Relaxed structures from a DFT study of a Si vacancy near the interface of HfO2/SiO2 on Si(001)

They can include metastable forms and reference structures, such as a clean host or a free molecule. Learned potentials proposed many of the starting structures, and made any amorphous part.

A periodic cell (H4Hf33O130Si121, charge -1, net moment 1 μB), relaxed in r2SCAN:
288
Lattice="10.8885 0 0 0 10.8885 0 1.0762 -0.3654 37.9438" pbc="T T T"
O 2.845 2.694 0.109
O 8.306 8.077 0.164
Si 4.021 3.82 0.281
Si 9.447 9.235 0.257
Si 1.581 1.701 0.401
Si 1.987 7.013 0.367
Si 4.088 9.35 0.413
Si 7.185 6.94 0.48
Si 7.493 1.761 0.558
Si 9.162 3.537 0.595
Si 0.222 8.106 1.533
Si 2.805 0.013 1.601
Si 5.654 2.737 1.643
Si 3.005 5.421 1.71
Si 5.615 8.152 1.734
Si 8.459 10.865 1.704
Si 0.084 2.72 1.839
Si 8.284 5.345 1.779
Si 4.249 1.335 2.968
Si 9.76 6.749 2.985
Si 1.509 9.488 2.989
Si 7.014 9.527 3.042
Si 1.538 4.112 3.064
Si 6.907 4.06 3.147
Si 4.324 6.756 3.12
Si 9.765 1.248 3.181
Si 5.603 -0.022 4.375
Si 2.904 2.69 4.372
Si 8.324 2.654 4.427
Si 0.181 5.438 4.43
Si 2.888 8.139 4.375
Si 8.379 8.115 4.365
Si 5.622 5.414 4.529
Si 0.231 10.786 4.487
Si 1.582 1.319 5.784
Si 6.957 1.311 5.774
Si 4.227 4.027 5.8
Si 9.7 4.036 5.769
Si 1.539 6.79 5.769
Si 7.033 6.782 5.804
Si 9.71 9.443 5.792
Si 4.259 9.49 5.755
Si 8.329 -0.063 7.11
Si 5.607 2.666 7.138
Si 11.073 2.675 7.124
Si 2.875 5.417 7.126
Si 5.63 8.137 7.132
Si 2.922 -0.044 7.157
Si 8.355 5.384 7.168
Si 11.067 8.096 7.158
Si 4.288 1.307 8.528
Si 9.686 1.304 8.466
Si 6.947 4.023 8.51
Si 1.532 4.057 8.489
Si 9.724 6.735 8.533
Si 4.25 6.761 8.485
Si 1.544 9.461 8.5
Si 6.996 9.484 8.505
Si 11.022 -0.089 9.817
Si 8.317 2.643 9.842
Si 2.921 2.714 9.829
Si 5.662 -0.048 9.886
Si 5.569 5.389 9.862
Si 11.077 5.377 9.897
Si 2.92 8.121 9.88
Si 8.325 8.084 9.861
Si 1.544 1.291 11.067
Si 9.632 4.038 11.186
Si 6.963 6.707 11.209
Si 9.68 9.441 11.233
Si 4.33 9.457 11.246
Si 6.988 1.311 11.288
Si 4.249 4.035 11.294
Si 1.568 6.755 11.254
Si 2.954 0.041 12.437
Si 11.017 2.575 12.384
Si 5.727 2.777 12.637
Si 8.162 5.255 12.579
Si 11.067 8.107 12.585
Si 8.291 10.734 12.641
Si 2.897 5.421 12.69
Si 5.666 8.047 12.652
Si 1.325 3.99 13.761
Si 9.589 6.749 13.822
Si 1.618 9.554 13.762
Si 9.628 1.326 13.852
Si 4.266 1.364 13.921
Si 4.401 6.657 14.12
Si 6.959 9.421 14.142
O 8.47 2.431 14.292
Si 10.44 4.957 15.003
Si 2.544 2.527 15.076
Si 0.473 0.194 15.189
Si 8.239 3.79 15.206
Si 3.295 8.657 15.212
Si 5.046 10.378 15.194
Si 6.255 5.413 15.386
Si 8.241 7.823 15.453
O 1.532 1.363 15.641
O 7.086 6.746 15.872
H 11.123 5.398 16.234
O 2.981 3.375 16.409
H 5.335 -0.132 16.611
O 8.006 2.977 16.636
O 11.186 10.234 16.597
O 2.496 8.627 16.694
O 5.428 5.014 16.755
O 8.963 8.111 16.931
Si 1.302 9.357 17.535
Si 2.589 3.43 17.969
O 9.985 5.946 18.119
Si 7.903 2.875 18.219
O 1.085 4.042 18.179
Si 9.791 7.554 18.213
Si 5.348 4.622 18.295
O 11.25 8.253 18.267
O 2.692 1.935 18.562
O 6.465 3.499 18.663
O 3.803 4.271 18.669
O 1.999 10.274 18.684
O 7.726 1.383 18.808
O 9.319 3.501 18.775
Si 10.559 4.581 18.791
O 5.851 5.772 19.344
Si 2.081 0.784 19.493
O 9.005 7.846 19.647
O 0.57 1.289 19.858
O 6.708 10.108 19.946
Si 7.592 0.575 20.197
O 10.843 4.907 20.34
O 9.151 0.259 20.569
Si 6.388 5.281 20.808
O 2.939 0.629 20.855
Si 10.435 1.077 21.062
O 7.847 4.651 21.089
Si 9.21 8.066 21.241
Hf 6.026 8.848 21.272
O 5.308 4.228 21.45
O 7.045 1.312 21.532
O 6.392 6.734 21.558
O 10.382 9.018 21.63
O 3.27 5.817 21.672
Hf 9.726 4.527 21.85
O 10.083 2.476 21.891
O 4.182 8.29 21.92
O 9.339 6.657 22.105
O 7.864 8.645 22.065
O 2.858 3.205 22.158
Si 3.904 4.421 22.19
O 1.579 7.76 22.158
O 11.142 0.354 22.336
Si 3.038 7.241 22.382
O 5.438 10.325 22.536
Hf 3.142 1.092 22.756
Hf 0.727 9.294 23.134
O 11.305 4.873 23.173
Hf 7.598 6.695 23.343
O 2.622 10.015 23.288
Hf 6.6 0.927 23.446
O 4.907 1.998 23.543
O 1.62 1.883 23.755
O 6.491 5.057 23.832
Hf 10.465 1.601 23.947
O 3.862 4.643 23.854
O 8.43 2.043 23.957
O 8.88 4.924 23.957
O 3.367 7.251 24.056
O 5.904 7.665 24.084
Hf 4.479 9.251 24.107
Hf 1.867 3.892 24.183
O 10.651 -0.227 24.724
Hf 10.45 6.095 24.739
O 11.488 7.886 24.67
O 8.751 7.509 24.802
O 6.257 10.224 24.841
Hf 7.522 3.654 25.01
Hf 5.059 5.971 24.991
O 3.742 0.388 25.06
O 11.011 3.122 25.264
O 6.6 1.732 25.495
O 1.396 5.536 25.483
Hf 4.559 2.243 25.688
O 2.739 3.064 25.906
O 5.607 4.056 25.94
Hf 2.186 7.372 26.01
O 3.742 8.83 26.019
O 6.719 6.317 26.336
O 3.78 6.07 26.513
O 8.628 9.812 26.514
O 9.801 6.037 26.613
Hf 6.849 -0.19 26.709
O 1.476 0.82 26.841
Hf 8.314 7.631 26.788
Hf 10.547 10.465 26.778
O 8.013 3.798 26.905
O 1.305 9.167 26.868
Hf 3.048 10.525 26.899
O 9.94 1.492 27.025
Hf 0.956 2.758 27.153
O 4.715 0.952 27.338
O 6.5 8.886 27.537
Hf 6.524 4.956 27.894
O 9.989 7.984 28.024
O 1.974 6.957 28.073
O 7.277 1.179 28.159
O 10.402 3.95 28.2
O 2.247 3.839 28.316
Hf 8.891 2.531 28.369
O 4.914 3.727 28.469
Hf 3.399 5.513 28.494
O 8.038 6.207 28.556
Hf 9.968 5.889 28.749
O 5.239 6.442 28.844
O 2.793 9.768 28.866
O 10.637 10.374 28.861
Hf 0.85 8.548 28.973
Hf 5.609 1.917 29.188
O 0.932 1.906 29.337
O 7.309 3.496 29.398
Hf 5.769 8.385 29.368
O 5.425 10.542 29.661
O 3.734 1.55 29.877
O 11.088 6.964 30.106
Hf 2.365 3.009 30.189
O 9.285 1.908 30.263
O 7.382 8.24 30.345
O 2.915 5.149 30.377
Hf 3.623 10.411 30.52
Hf 10.908 0.523 30.574
O 9.543 4.692 30.736
O 4.42 8.518 30.882
O 0.919 9.392 30.88
O 5.856 2.527 31.229
Hf 7.934 3.268 31.388
O 1.949 0.884 31.588
O 1.06 3.717 31.645
Si 7.712 8.426 31.916
Si 10.579 4.528 31.956
O 3.507 3.407 32.058
O 7.069 4.949 32.057
Hf 11.165 7.895 32.133
O 2.396 7.24 32.245
O 9.173 7.863 32.173
O 9.885 0.115 32.261
O 7.465 9.974 32.29
Si 4.833 2.62 32.502
Hf 2.517 5.21 32.45
O 7.811 1.725 32.613
O 11.236 5.841 32.617
O 6.506 7.61 32.736
O 3.202 9.859 32.692
Si 8.412 0.265 32.905
O 4.256 1.132 32.855
O 4.723 5.969 32.924
Si 2.74 0.497 32.981
Hf 4.053 7.977 32.95
O 9.76 3.61 33.053
Si 6.373 5.959 33.074
O 5.434 3.326 33.842
O 11.178 8.737 33.925
O 1.909 0.792 34.294
O 2.443 5.208 34.406
O 8.261 0.073 34.525
O 7.176 5.847 34.487
Si 9.974 3.445 34.719
O 3.412 7.625 34.804
O 11.501 2.893 35.053
O 8.778 2.513 35.237
O 9.244 7.466 35.222
O 3.476 2.536 35.307
O 9.625 4.919 35.269
Si 1.944 1.96 35.434
Si 5.104 2.795 35.369
Si 2.438 6.458 35.432
Si 10.74 8.14 35.354
Si 7.804 1.242 35.545
O 6.19 1.565 35.495
Si 8.47 6.063 35.463
O 11.815 6.982 35.698
O 5.427 3.788 36.618
O 10.79 9.208 36.603
O 1.846 1.255 36.886
O 2.849 5.873 36.889
O 8.146 0.769 37.038
O 7.838 5.982 36.953
H 5.814 9.554 37.144
H 10.713 3.583 37.201
O 4.082 7.85 37.873

A periodic cell (H4Hf33O130Si121), relaxed in r2SCAN:
288
Lattice="10.8885 0 0 0 10.8885 0 1.0762 -0.3654 37.9438" pbc="T T T"
O 2.854 2.727 0.157
O 8.319 8.113 0.211
Si 4.038 3.847 0.294
Si 9.468 9.264 0.269
Si 1.591 1.731 0.427
Si 2.01 7.049 0.376
Si 7.205 6.967 0.507
Si 4.106 9.392 0.454
Si 7.512 1.795 0.574
Si 9.179 3.58 0.63
Si 2.821 0.053 1.649
Si 0.245 8.141 1.557
Si 8.483 0.015 1.725
Si 5.673 2.772 1.67
Si 3.028 5.46 1.729
Si 8.304 5.384 1.832
Si 5.635 8.187 1.77
Si 0.101 2.76 1.874
Si 4.27 1.379 3.011
Si 9.793 6.795 3.031
Si 1.522 9.525 3.03
Si 1.561 4.159 3.092
Si 7.037 9.572 3.072
Si 9.774 1.292 3.217
Si 6.911 4.097 3.19
Si 4.335 6.797 3.154
Si 5.631 0.026 4.421
Si 2.923 2.743 4.413
Si 2.907 8.183 4.424
Si 8.4 8.161 4.402
Si 8.342 2.706 4.474
Si 0.232 5.494 4.484
Si 0.24 10.83 4.527
Si 5.622 5.456 4.577
Si 1.592 1.375 5.816
Si 6.975 1.368 5.832
Si 9.723 4.105 5.803
Si 7.048 6.824 5.836
Si 4.284 9.535 5.798
Si 9.728 9.485 5.841
Si 4.223 4.08 5.872
Si 1.593 6.838 5.857
Si 2.94 0.018 7.183
Si 8.35 -0.015 7.164
Si 5.626 2.74 7.199
Si 11.088 2.746 7.161
Si 8.382 5.45 7.214
Si 11.085 8.142 7.22
Si 5.655 8.171 7.179
Si 2.921 5.473 7.271
Si 9.718 1.369 8.497
Si 1.576 9.52 8.528
Si 7.008 9.521 8.548
Si 4.286 1.38 8.559
Si 1.485 4.122 8.591
Si 6.99 4.097 8.574
Si 4.385 6.792 8.633
Si 9.72 6.804 8.612
Si 11.079 0.017 9.837
Si 5.642 -0.022 9.889
Si 8.3 2.662 9.893
Si 2.944 2.812 9.877
Si 2.931 8.148 9.898
Si 8.377 8.203 9.959
Si 10.952 5.409 10.052
Si 5.833 5.495 10.097
Si 1.567 1.392 11.11
Si 4.333 9.485 11.241
Si 6.964 1.306 11.29
Si 4.32 4.129 11.302
Si 1.53 6.821 11.259
Si 9.725 9.609 11.265
Si 9.475 3.994 11.394
Si 7.334 6.849 11.611
Si 2.945 0.057 12.453
Si 11.017 2.619 12.5
Si 5.638 2.704 12.641
Si 2.935 5.521 12.627
Si 11.048 8.2 12.587
Si 8.301 -0.03 12.718
Si 5.698 8.183 12.73
Si 9.283 6.86 13.434
Si 7.182 4.171 13.588
Si 1.421 4.116 13.727
Si 1.637 9.582 13.792
Si 4.214 1.349 13.95
Si 9.748 1.297 13.995
Si 4.25 6.877 14.095
Si 6.941 9.563 14.221
Si 10.573 5.316 14.718
Si 2.536 2.57 15.061
Si 8.616 3.029 15.068
Si 0.538 0.18 15.206
Si 5.974 5.678 15.174
Si 3.275 8.754 15.257
Si 5.027 10.461 15.3
Si 8.204 7.86 15.373
O 1.516 1.422 15.629
O 9.675 4.204 15.552
H 11.125 6.314 15.677
O 7.039 6.775 15.739
O 7.92 2.405 16.406
O 3.059 3.345 16.381
O 5.407 5.03 16.562
O 11.198 10.258 16.612
H 5.273 -0.002 16.708
O 2.487 8.635 16.72
O 8.986 8.053 16.82
Si 1.29 9.364 17.564
Si 2.591 3.429 17.923
Si 7.851 2.682 17.997
O 1.067 4.018 17.998
O 10.032 5.912 17.955
Si 5.363 4.584 18.11
Si 9.793 7.502 18.135
O 11.226 8.248 18.24
O 6.419 3.378 18.285
O 9.242 3.445 18.399
O 2.681 1.96 18.575
O 3.817 4.306 18.559
Si 10.496 4.488 18.585
O 1.994 10.285 18.691
O 7.676 1.313 18.811
O 5.955 5.637 19.206
Si 2.075 0.797 19.506
O 8.999 7.764 19.565
O 11.444 1.281 19.857
O 6.687 10.044 19.936
Si 7.576 0.505 20.199
O 10.718 4.701 20.164
O 9.147 0.198 20.521
Si 6.4 5.206 20.721
O 2.939 0.615 20.853
Si 10.412 1.024 21.05
O 7.843 4.543 21.009
Si 9.21 7.998 21.167
Hf 6.013 8.791 21.274
O 5.291 4.182 21.363
O 7.051 1.24 21.538
O 6.394 6.663 21.459
O 3.263 5.769 21.636
O 10.387 8.943 21.56
Hf 9.724 4.466 21.785
O 10.05 2.415 21.88
O 4.16 8.241 21.862
O 9.328 6.578 22.012
O 7.874 8.571 22.011
O 2.865 3.16 22.139
O 1.565 7.7 22.133
Si 3.911 4.378 22.153
O 11.104 0.289 22.32
Si 3.03 7.192 22.35
O 5.423 10.279 22.532
Hf 3.148 1.049 22.765
O 11.302 4.822 23.109
Hf 0.71 9.238 23.098
Hf 7.599 6.639 23.284
O 2.606 9.962 23.264
Hf 6.593 0.875 23.455
O 4.913 1.965 23.535
O 1.605 1.84 23.719
O 3.868 4.61 23.815
O 6.486 5.016 23.792
Hf 10.454 1.557 23.936
O 8.874 4.873 23.908
O 8.42 1.991 23.953
O 3.366 7.215 24.024
O 5.901 7.623 24.001
Hf 1.865 3.852 24.142
Hf 4.463 9.207 24.09
O 11.473 7.839 24.64
Hf 10.443 6.038 24.703
O 8.741 7.451 24.748
O 10.651 10.62 24.712
O 6.238 10.176 24.843
O 3.727 0.356 25.031
Hf 7.517 3.615 24.985
Hf 5.057 5.936 24.958
O 11.009 3.093 25.236
O 1.396 5.495 25.434
O 6.594 1.691 25.492
Hf 4.556 2.211 25.684
O 2.733 3.031 25.872
O 5.603 4.026 25.908
Hf 2.174 7.331 25.985
O 3.733 8.79 25.996
O 6.711 6.293 26.303
O 3.775 6.036 26.484
O 8.624 9.776 26.486
O 9.802 6.007 26.58
Hf 6.845 -0.224 26.707
Hf 8.317 7.595 26.748
O 1.474 0.793 26.831
O 1.3 9.136 26.846
Hf 10.541 10.434 26.766
O 8.007 3.769 26.88
Hf 3.04 10.489 26.878
O 9.939 1.466 27.011
Hf 0.955 2.732 27.132
O 4.704 0.915 27.324
O 6.506 8.851 27.533
Hf 6.523 4.932 27.869
O 1.957 6.916 28.046
O 9.992 7.955 27.992
O 7.273 1.152 28.152
O 10.401 3.928 28.182
O 2.253 3.806 28.3
Hf 8.888 2.508 28.356
O 4.919 3.693 28.443
Hf 3.396 5.486 28.474
O 8.04 6.186 28.525
Hf 9.972 5.871 28.728
O 5.238 6.415 28.825
O 2.793 9.733 28.845
O 10.636 10.346 28.853
Hf 0.851 8.526 28.957
Hf 5.608 1.891 29.184
O 0.934 1.884 29.336
O 7.312 3.482 29.386
Hf 5.777 8.358 29.366
O 5.418 10.515 29.65
O 3.736 1.527 29.878
O 11.079 6.955 30.095
Hf 2.366 2.99 30.185
O 9.284 1.886 30.25
O 2.912 5.133 30.362
O 7.386 8.226 30.355
Hf 3.611 10.383 30.506
Hf 10.909 0.504 30.566
O 9.551 4.671 30.735
O 4.422 8.496 30.878
O 0.94 9.377 30.867
O 5.864 2.513 31.228
Hf 7.939 3.257 31.377
O 1.953 0.875 31.595
O 1.071 3.706 31.647
Si 7.723 8.421 31.924
Si 10.591 4.518 31.955
O 3.521 3.403 32.053
O 7.088 4.935 32.081
Hf 11.177 7.887 32.127
O 2.409 7.23 32.245
O 9.186 7.86 32.179
O 9.897 0.105 32.263
O 7.477 9.967 32.306
Hf 2.53 5.202 32.448
Si 4.844 2.614 32.504
O 7.83 1.724 32.618
O 11.249 5.835 32.609
O 6.521 7.601 32.748
O 3.216 9.854 32.69
Si 8.425 0.262 32.913
O 4.264 1.134 32.876
O 4.739 5.961 32.936
Hf 4.068 7.971 32.946
Si 2.751 0.491 32.985
O 9.783 3.609 33.069
Si 6.389 5.951 33.091
O 5.443 3.323 33.849
O 11.193 8.724 33.928
O 1.931 0.791 34.31
O 2.451 5.216 34.412
O 8.28 0.083 34.539
O 7.189 5.849 34.513
Si 9.994 3.452 34.729
O 3.426 7.633 34.806
O 11.516 2.893 35.084
O 3.493 2.539 35.339
O 8.797 2.524 35.255
O 9.643 4.923 35.289
O 9.259 7.473 35.251
Si 1.961 1.959 35.448
Si 5.12 2.799 35.377
Si 2.454 6.468 35.434
Si 10.758 8.143 35.362
O 6.21 1.575 35.516
Si 8.487 6.066 35.482
Si 7.824 1.253 35.556
O 11.833 6.99 35.725
O 5.441 3.794 36.633
O 10.807 9.217 36.615
O 1.865 1.268 36.914
O 2.881 5.906 36.903
O 7.87 5.994 36.986
O 8.165 0.796 37.061
H 10.738 3.647 37.245
H 5.837 9.61 37.196
O 4.101 7.896 37.905

A periodic cell (H4Hf33O130Si121), relaxed in r2SCAN:
288
Lattice="10.8885 0 0 0 10.8885 0 1.0762 -0.3654 37.9438" pbc="T T T"
O 2.874 2.69 0.153
O 8.341 8.07 0.213
Si 4.051 3.817 0.298
Si 9.478 9.232 0.276
Si 1.605 1.701 0.424
Si 2.021 7.02 0.376
Si 7.214 6.935 0.509
Si 4.123 9.358 0.457
Si 7.523 1.764 0.576
Si 9.195 3.543 0.629
Si 2.836 0.018 1.647
Si 0.26 8.11 1.564
Si 5.689 2.741 1.679
Si 3.038 5.427 1.729
Si 8.492 10.87 1.73
Si 8.317 5.345 1.826
Si 5.65 8.153 1.776
Si 0.117 2.723 1.876
Si 4.287 1.338 3.014
Si 9.802 6.754 3.029
Si 1.544 9.489 3.037
Si 1.579 4.118 3.096
Si 7.052 9.532 3.081
Si 9.796 1.252 3.22
Si 6.942 4.056 3.199
Si 4.352 6.758 3.157
Si 5.647 -0.02 4.429
Si 2.944 2.7 4.416
Si 2.927 8.142 4.431
Si 8.42 8.124 4.41
Si 8.363 2.651 4.49
Si 0.234 5.445 4.478
Si 0.264 10.794 4.533
Si 5.657 5.425 4.574
Si 1.615 1.333 5.832
Si 7.003 1.296 5.85
Si 9.748 4.049 5.819
Si 1.591 6.792 5.84
Si 4.303 9.493 5.816
Si 9.749 9.45 5.847
Si 4.274 4.031 5.851
Si 7.07 6.798 5.855
Si 2.965 -0.023 7.204
Si 0.22 2.685 7.188
Si 5.66 2.678 7.196
Si 2.944 5.419 7.201
Si 8.401 5.402 7.216
Si 0.213 8.106 7.218
Si 5.683 8.152 7.214
Si 8.375 10.804 7.208
Si 9.721 1.317 8.546
Si 1.582 9.485 8.54
Si 4.334 1.327 8.582
Si 7.025 4.025 8.568
Si 1.579 4.065 8.552
Si 4.344 6.747 8.574
Si 9.741 6.762 8.604
Si 7.042 9.47 8.645
Si 11.065 -0.073 9.884
Si 2.975 2.73 9.897
Si 11.106 5.402 9.933
Si 2.976 8.14 9.888
Si 5.723 0.025 9.98
Si 8.355 2.654 9.952
Si 5.693 5.366 9.972
Si 8.36 8.04 10.047
Si 1.607 1.298 11.127
Si 1.581 6.811 11.238
Si 4.388 9.468 11.242
Si 9.733 4.021 11.268
Si 9.684 9.519 11.331
Si 4.35 4.019 11.357
Si 6.983 1.423 11.467
Si 7.063 6.566 11.485
Si 3.021 0.027 12.465
Si 11.11 2.584 12.472
Si 2.953 5.469 12.581
Si 11.125 8.179 12.606
Si 5.702 8.09 12.68
Si 8.303 -0.054 12.784
Si 8.481 5.146 12.94
Si 5.711 2.873 12.951
Si 1.577 4.001 13.73
Si 1.633 9.628 13.786
Si 4.309 1.279 13.989
Si 9.72 1.391 13.984
Si 9.842 6.791 13.967
Si 4.155 6.914 14.029
Si 6.974 9.398 14.214
Si 8.767 3.349 14.968
Si 2.649 2.477 15.103
Si 11.117 5.244 15.129
Si 0.507 0.238 15.213
Si 5.729 5.658 15.244
Si 3.224 8.778 15.289
Si 5.089 10.356 15.314
Si 8.214 7.696 15.415
O 7.118 6.447 15.525
O 1.548 1.404 15.68
O 9.99 4.161 15.718
O 7.828 2.833 16.233
H 1.048 5.828 16.215
O 3.073 3.331 16.425
O 11.128 10.265 16.585
H 5.375 -0.13 16.722
O 5.172 5.268 16.705
O 2.415 8.641 16.738
O 8.737 7.975 16.958
Si 1.197 9.369 17.56
Si 7.769 2.801 17.874
Si 2.55 3.388 17.954
O 1.017 3.944 18.041
O 10.003 5.901 17.953
O 6.338 3.48 18.221
Si 5.239 4.653 18.197
Si 9.694 7.472 18.181
O 11.104 8.262 18.207
O 9.175 3.451 18.398
O 7.57 1.382 18.639
O 2.676 1.904 18.563
Si 10.449 4.469 18.588
O 3.721 4.291 18.658
O 1.883 10.269 18.715
O 5.858 5.689 19.282
Si 2.029 0.785 19.516
O 8.931 7.716 19.619
O 11.43 1.343 19.872
O 6.66 10.1 19.87
Si 7.515 0.6 20.072
O 10.66 4.721 20.162
O 9.095 0.317 20.391
Si 6.361 5.255 20.775
O 2.898 0.602 20.858
Si 10.351 1.086 21.022
O 7.809 4.599 21.022
Si 9.175 8.025 21.198
Hf 6.001 8.852 21.23
O 6.996 1.306 21.441
O 5.27 4.208 21.405
O 6.371 6.717 21.497
O 10.362 8.981 21.515
O 3.246 5.806 21.631
Hf 9.686 4.507 21.798
O 10.004 2.466 21.871
O 4.159 8.279 21.87
O 7.841 8.633 22.015
O 2.83 3.193 22.133
O 9.307 6.629 22.072
O 1.553 7.749 22.101
Si 3.873 4.411 22.163
O 10.99 0.316 22.302
Si 3.013 7.233 22.339
O 5.407 10.32 22.489
Hf 3.116 1.081 22.759
O 11.27 4.861 23.106
Hf 0.678 9.273 23.073
O 2.567 9.999 23.25
Hf 7.559 6.685 23.317
Hf 6.569 0.931 23.386
O 4.886 2.002 23.508
O 1.555 1.862 23.686
O 3.825 4.641 23.821
O 6.452 5.051 23.793
Hf 10.41 1.58 23.928
O 8.379 2.026 23.917
O 8.839 4.906 23.925
O 3.337 7.247 24.012
O 5.871 7.658 24.044
Hf 1.823 3.876 24.138
Hf 4.446 9.243 24.067
O 11.45 7.872 24.612
Hf 10.411 6.077 24.698
O 10.628 10.646 24.703
O 8.717 7.496 24.765
O 6.22 10.229 24.794
O 3.699 0.389 25.004
Hf 7.48 3.646 24.985
Hf 5.023 5.964 24.964
O 10.98 3.115 25.228
O 1.365 5.527 25.426
O 6.565 1.726 25.461
Hf 4.532 2.234 25.665
O 2.702 3.048 25.855
O 5.568 4.052 25.907
Hf 2.146 7.363 25.97
O 3.707 8.825 25.971
O 6.692 6.308 26.305
O 3.742 6.07 26.48
O 8.598 9.804 26.478
O 9.781 6.037 26.58
Hf 6.819 -0.194 26.67
O 1.449 0.814 26.82
Hf 8.289 7.624 26.759
O 1.274 9.156 26.833
Hf 10.517 10.455 26.757
O 7.979 3.789 26.877
Hf 3.017 10.514 26.866
O 9.914 1.487 26.997
Hf 0.931 2.754 27.125
O 4.682 0.935 27.301
O 6.474 8.885 27.512
Hf 6.501 4.952 27.875
O 1.931 6.942 28.035
O 9.963 7.983 27.996
O 7.246 1.174 28.125
O 10.375 3.946 28.174
Hf 8.863 2.524 28.347
O 2.232 3.831 28.286
O 4.897 3.715 28.448
Hf 3.37 5.515 28.469
O 8.019 6.204 28.53
Hf 9.951 5.889 28.724
O 5.214 6.442 28.814
O 2.776 9.755 28.828
O 10.621 10.369 28.843
Hf 0.829 8.545 28.949
Hf 5.589 1.906 29.177
O 0.918 1.907 29.327
O 7.294 3.496 29.382
Hf 5.755 8.388 29.353
O 5.397 10.539 29.642
O 3.715 1.543 29.863
O 11.062 6.97 30.087
O 9.264 1.895 30.238
Hf 2.353 3.013 30.172
O 7.366 8.249 30.34
O 2.89 5.153 30.353
Hf 3.587 10.399 30.497
Hf 10.895 0.522 30.557
O 9.54 4.677 30.736
O 4.404 8.515 30.866
O 0.929 9.391 30.858
O 5.854 2.515 31.222
Hf 7.927 3.265 31.374
O 1.939 0.885 31.586
O 1.064 3.716 31.643
Si 7.709 8.435 31.91
O 3.519 3.42 32.037
Si 10.582 4.526 31.955
O 7.075 4.942 32.075
Hf 11.165 7.899 32.122
O 2.398 7.241 32.24
O 9.174 7.876 32.161
O 9.886 0.114 32.252
O 7.464 9.981 32.296
Hf 2.522 5.213 32.443
Si 4.833 2.623 32.498
O 7.823 1.734 32.616
O 11.239 5.846 32.602
O 6.512 7.612 32.736
O 3.199 9.863 32.682
Si 8.417 0.27 32.907
O 4.247 1.144 32.864
O 4.73 5.973 32.928
Hf 4.056 7.982 32.941
Si 2.736 0.5 32.978
O 9.782 3.612 33.069
Si 6.38 5.962 33.085
O 5.434 3.323 33.846
O 11.181 8.724 33.928
O 1.92 0.796 34.305
O 2.448 5.215 34.404
O 8.279 0.081 34.531
O 7.182 5.857 34.505
Si 9.992 3.45 34.731
O 3.419 7.634 34.801
O 11.516 2.894 35.087
O 9.253 7.469 35.25
O 3.492 2.535 35.337
O 8.799 2.517 35.257
O 9.636 4.921 35.287
Si 5.12 2.792 35.375
Si 2.452 6.465 35.431
Si 10.753 8.136 35.363
O 6.211 1.568 35.506
Si 1.96 1.957 35.451
Si 8.479 6.063 35.48
Si 7.825 1.246 35.556
O 11.829 6.982 35.716
O 5.447 3.778 36.637
O 10.808 9.201 36.623
O 1.873 1.254 36.912
O 2.88 5.893 36.895
O 7.864 5.982 36.983
O 8.165 0.781 37.057
H 10.752 3.606 37.243
H 5.858 9.573 37.199
O 4.121 7.86 37.907
